{"compound": "InGaSe2", "system": "sheet, +4.8% biaxial strain in its plane", "method": "WC", "E_vac − E_CBM [eV]": 4.85}
{"compound": "alpha-SnO", "space_group": "P4/nmm", "experiment": "density = 6.446 g/cm³ (tetragonal, 273 K), a = 3.799, c = 4.841 Å (tetragonal, PbO type, X-ray powder diffraction)", "method": "PBE+D3(BJ)", "theoretical density [g/cm3]": 6.400, "average nearest-neighbor distance ⟨d_NN⟩ [angstrom]": 2.243, "a-axis length [angstrom]": 3.838, "lattice parameter c [angstrom]": 4.746, "shortest interatomic distance involving Sn [angstrom]": 2.243}
{"compound": "Ag3Zn3CdSn", "space_group": "Pmm2", "system": "biaxially strained by +1.6% in the (100) plane", "method": "DFT-PBE", "volume [Å3/atom]": 19.3}
{"compound": "GeBi2S2Te2", "space_group": "I-4m2", "method": "PET-MAD-S 1.6 (machine-learned potential)", "remark": "without LO-TO splitting", "highest Γ-point phonon frequency [cm^-1]": 229}
{"compound": "ordered NiSi0.25Ge0.75", "space_group": "Pmn21", "system": "+1.5% [001] uniaxial strain", "method": "WC", "DOS near E_F (about ±0.4 eV) [states/eV per atom]": 0.326}
{"compound": "FeCoPdNi", "space_group": "Pmmm", "system": "-3% [010] uniaxial strain", "method": "DFT-PBE", "volume [Å3/atom]": 12.3}
{"compound": "Rb2O6IBr", "space_group": "R3m", "system": "+1.5% biaxial strain in the (10-10) plane, other dimensions held", "method": "DFT (LDA)", "calculated VBM–CBM gap [eV]": 2.48}
{"compound": "NbNiAl2", "space_group": "I-4m2", "system": "+1.5% biaxial strain in the (001) plane", "method": "DFT (r2SCAN)", "DOS near E_F (about ±0.2 eV) [states/eV per atom]": 0.814, "strain energy [meV/atom]": 4.041, "average in-plane stress (tensile positive) [GPa]": 3.081}
{"compound": "SnCO4", "space_group": "C2", "method": "SevenNet-0 (machine-learned potential)", "volume [Å3/atom]": 14.1}
{"compound": "NbTiSiGe", "space_group": "Pmmm", "method": "PET-OMAD-S (machine-learned potential)", "softest optical mode frequency at q = 0 (negative if unstable) [cm^-1]": -40.04}
{"compound": "orthorhombic KNbO3", "system": "sheared by +1.5% between the [001] and [010] axes", "method": "DFT-PBE", "remark": "doubtful", "softest optical mode frequency at q = 0 (negative if unstable) [cm^-1]": 31.02}
{"compound": "ordered Hf0.5Zr0.5O2", "space_group": "P-4m2", "system": "biaxially strained by -2% in the (001) plane", "method": "SevenNet-0+D3(BJ) (machine-learned potential)", "remark": "without LO-TO splitting", "highest Γ-point phonon frequency [cm^-1]": 674}
{"compound": "InNbS4", "space_group": "I-4", "method": "r2SCAN+D3(BJ)", "formation enthalpy [eV per atom]": -0.84}
{"compound": "ordered Cd0.5Zn0.5O", "space_group": "P3m1", "system": "biaxially strained by +1% in the (0001) plane", "method": "DFT-PBEsol", "softest optical mode frequency at q = 0 (negative if unstable) [cm^-1]": 66.74}
{"compound": "ordered Mg0.25Zn0.75O", "space_group": "P-4m2", "system": "+3% [110] uniaxial strain", "method": "MACE-MPA-0 (machine-learned potential)", "volume [Å3/atom]": 12.4}
{"compound": "CoRh2CuAl8", "space_group": "Cmmm", "system": "biaxially strained by -2% in the (100) plane", "method": "DFT-PBE", "a-axis length [angstrom]": 5.517, "b-axis length [angstrom]": 8.331, "lattice parameter c [angstrom]": 8.307, "theoretical density [g/cm3]": 4.734, "average nearest-neighbor distance ⟨d_NN⟩ [angstrom]": 2.473, "shortest Al–X distance (X in the first shell) [angstrom]": 2.442}